formula & case & theory & remark & result \\
\hline
adsorbate-free Ru (0001) facet & C atom (bonded to 3 H and Hf, and to 3 Ru of the surface) of intact adsorbed HfCp2Me2, adsorption density 0.99 nm⁻² & r2SCAN+rVV10 & partly dissociated, with a bond stretched by over 18% & minimum C–H bond length 1.11 Å; longest C-H bond distance 1.16 Å; bond distance R(C–Hf) 2.76 Å; smallest r(C–Ru) to a substrate atom 2.16 Å; longest C–Ru bond length to the surface 2.34 Å; height z (z = 0 at the top heavy atom of the adsorbate-free surface) 1.7 Å \\
α-quartz SiO$_2$(10-10) carrying 7.6 nm⁻² of vicinal silanols & C atom (bonded to 3 H and In; one of 3 alike) of intact adsorbed InMe3, adsorption density 0.76 nm⁻² & r2SCAN+rVV10 & - & minimum C–H bond length 1.09 Å; longest C-H bond distance 1.10 Å; bond distance R(C–In) 2.19 Å; height z (z = 0 at the top heavy atom of the adsorbate-free surface) 2.0 Å \\
clean β-Ga$_2$O$_3$(010) surface & C atom (in C2H6Ga; bonded to 3 H and Ga; C-Ga 1.97 Å) of reacted GaMe3 (split into C2H6Ga (on O) and CH3 (on Ga)), adsorption density 0.73 nm⁻² & r2SCAN+rVV10 & the surface is metastable, as it has a lower form; other products may be lower & minimum C–H bond length 1.09 Å; longest C-H bond distance 1.10 Å; height z (z = 0 at the top heavy atom of the adsorbate-free surface) 1.9 Å \\
adsorbate-free Mo (110) facet & C atom (bonded to 2 H, N and C; one of 4 alike) of intact adsorbed SiH2(NEt2)2, adsorption density 0.65 nm⁻² & r2SCAN+rVV10 & at best metastable, as a reacted form is lower & minimum C–H bond length 1.09 Å; longest C-H bond distance 1.10 Å; bond distance R(C–N) 1.48 Å; bond distance R(C–C) 1.52 Å; height z (z = 0 at the top heavy atom of the adsorbate-free surface) 3.3 Å \\
hydroxylated α-Al2O3(0001), with 15.3 bridging OH per nm² & C atom (in a molecule with no bond to the surface; bonded to 2 H, N and C) of intact adsorbed BuNH2, coverage 0.73 per nm² & r2SCAN+rVV10 & - & minimum C–H bond length 1.09 Å; longest C-H bond distance 1.10 Å; bond distance R(C–N) 1.47 Å; bond distance R(C–C) 1.52 Å; height z (z = 0 at the top heavy atom of the adsorbate-free surface) 2.9 Å \\
β-Si3N4(0001) with 6.0 NH2 and 6.0 NH per nm² & C atom (in a molecule with no bond to the surface; bonded to 3 H and N; one of 4 alike) of intact adsorbed Hf(NEtMe)4, coverage 0.67 per nm² & r2SCAN+rVV10 & - & minimum C–H bond length 1.09 Å; longest C-H bond distance 1.10 Å; bond distance R(C–N) 1.45 Å; height z (z = 0 at the top heavy atom of the adsorbate-free surface) 2.3 Å \\
adsorbate-free Ta (110) facet & C atom (in C3H9Si; bonded to 3 H and Si, and to Ta of the surface; one of 2 alike) of reacted SiHMe3 (split into C3H9Si (on Ta) and H (on Ta)), adsorption density 0.81 nm⁻² & r2SCAN+rVV10 & other products may be lower & minimum C–H bond length 1.09 Å; longest C-H bond distance 1.12 Å; bond distance R(C–Si) 1.93 Å; C–Ta(surf) bond length 2.66 Å; height z (z = 0 at the top heavy atom of the adsorbate-free surface) 2.8 Å \\
p(2×2) asymmetric-dimer reconstruction of clean Ge(100) & C atom (bonded to 2 H, C and Ga; C-C 1.53 Å, C-Ga 1.98 Å; one of 2 alike) of intact adsorbed GaEt3, adsorption density 0.78 nm⁻² & r2SCAN+rVV10 & at best metastable, as a reacted form is lower & minimum C–H bond length 1.09 Å; longest C-H bond distance 1.10 Å; height z (z = 0 at the top heavy atom of the adsorbate-free surface) 3.5 Å \\
bare Cu(111) & C atom (bonded to 3 H and O; one of 4 alike) of intact adsorbed Ge(OMe)4, coverage 1.14 per nm² & r2SCAN+rVV10 & at best metastable, as a reacted form is lower & minimum C–H bond length 1.09 Å; longest C-H bond distance 1.10 Å; bond distance R(C–O) 1.42 Å; height z (z = 0 at the top heavy atom of the adsorbate-free surface) 4.9 Å \\
bare GaN(10-10) & C atom (bonded to 3 H and Al; one of 2 alike) of intact adsorbed AlMe3, coverage 1.01 per nm² & r2SCAN+rVV10 & partly dissociated, with a bond stretched by over 18%; at best metastable, as a reacted form is lower & minimum C–H bond length 1.09 Å; longest C-H bond distance 1.10 Å; bond distance R(C–Al) 1.95 Å; height z (z = 0 at the top heavy atom of the adsorbate-free surface) 2.9 Å \\
bare C54-TiSi2(001) & C atom (bonded to 3 H and N; one of 8 alike) of intact adsorbed Ta(NMe2)5, coverage 0.64 per nm² & r2SCAN+rVV10 & the thin slab distorts; the surface is metastable, as it has a lower form; at best metastable, as a reacted form is lower & minimum C–H bond length 1.09 Å; longest C-H bond distance 1.12 Å; bond distance R(C–N) 1.44 Å; height z (z = 0 at the top heavy atom of the adsorbate-free surface) 3.2 Å \\
amorphous InGaZnO4 with 6.9 OH per nm² & C atom (in C6H16HfN2; bonded to 3 H and C; 2.7 Å above the adsorbate-free surface's top heavy atom) of the adsorbed product of the step O-H* + O-Hf(NEtMe)3* → (O)2Hf(NEtMe)2* + HNEtMe (earlier: Hf(NEtMe)4 binds at O-H and loses NEtMe as HNEtMe), coverage 0.86 per nm² & r2SCAN+rVV10 & one small patch, and a learned potential made the glass; the surface is metastable, as it has a lower form; the product may have lower forms & minimum C–H bond length 1.09 Å; longest C-H bond distance 1.10 Å; bond distance R(C–C) 1.52 Å \\
adsorbate-free Y$_2$O$_3$(111) in the bixbyite structure & C atom (in C5H7O2; bonded to 3 H and C; one of 2 alike) of reacted acetylacetone (enol) (split into C5H7O2 (on Y) and H (on O)), adsorption density 0.52 nm⁻² & r2SCAN+rVV10 & other products may be lower & minimum C–H bond length 1.09 Å; longest C-H bond distance 1.10 Å; bond distance R(C–C) 1.51 Å; height z (z = 0 at the top heavy atom of the adsorbate-free surface) 2.2 Å \\
bare NiSi(010), in the setting Pnma, whose b is the shortest axis & C atom (bonded to 3 H and N; one of 6 alike) of intact adsorbed ZrCp(NMe2)3, coverage 0.44 per nm² & r2SCAN+rVV10 & the thin slab distorts; the surface is metastable, as it has a lower form; partly dissociated, with a bond stretched by over 18% & minimum C–H bond length 1.09 Å; longest C-H bond distance 1.10 Å; bond distance R(C–N) 1.46 Å; height z (z = 0 at the top heavy atom of the adsorbate-free surface) 5.1 Å \\
clean (0001) surface of hexagonal La$_2$O$_3$ & C atom (bonded to 3 H and N; one of 4 alike) of intact adsorbed SiMe2(NMe2)2, adsorption density 0.83 nm⁻² & r2SCAN+rVV10 & - & minimum C–H bond length 1.09 Å; longest C-H bond distance 1.10 Å; bond distance R(C–N) 1.46 Å; height z (z = 0 at the top heavy atom of the adsorbate-free surface) 2.8 Å \\
bare TiN(100) & C atom (in C4H10N; bonded to 2 H, N and C; one of 2 alike) of the adsorbed product of the step Ta(NtBu)(NEt2)3 → Ta(NtBu)(NEt2)2* + NEt2*, coverage 0.86 per nm² & r2SCAN+rVV10 & the product may have lower forms & minimum C–H bond length 1.09 Å; longest C-H bond distance 1.10 Å; bond distance R(C–N) 1.45 Å; bond distance R(C–C) 1.53 Å; height z (z = 0 at the top heavy atom of the adsorbate-free surface) 2.9 Å \\